First-principles data

Si(100)-(2×1) passivated with one H per dimer atom (two per dimer), etch step Cl2(g) → Cl (on its neighbour Si) + Cl (on the site's own Si), with the surface's Si-Si (the named bond) parted (the first reaction of Cl2 near the Si-Si dimer bond of (*Si)2(*SiH)SiH), in-plane supercell area: 1.18 nm2 / r2SCAN+rVV10 / Cl–Cl distance at the saddle point, bond broken by the reaction 2.25 Å / ν<sub>imag</sub> of the transition state (lower bound) 136 cm^-1